Computed values

harmonic transition-state theory on RPBE//rev-vdW-DF2 predicts that MoBr₄(a) → MoBr₃(a) + Br(a) on the Mo(110) surface with a preadsorbed nitrogen density of 8.0 atoms/nm² (cell cross-section 1.12 nm^2) (remark: the saddle has no imaginary mode on a rigid slab; the layer rearranges into a higher form than its reference, and a lower one may exist) has a log10(reaction probability per collision from the gas) at 300 °C, site blocking by the layer ignored of -2.6.
harmonic transition-state theory on rev-vdW-DF2 predicts that the reaction Ru(EtCp)(dmpd)* → Ru(cyclo[C(CHCH3)CHCHCHCH])(dmpd)* + H* on Ru(0001) precovered with 5.0 O per nm² (1.59 nm² cell, dmpd: 2,4-dimethylpentadienyl) (remark: this method missed its lab check on clean surfaces' barriers; the barrier may be too high, as the path starts above the reactants' lowest state; any barrier to entering the layer is left out; may be too fast, as any rise to the separated fragments isn't counted) has a log10(reaction probability per collision from the gas) at 300 °C, site blocking by the layer ignored of 0.0.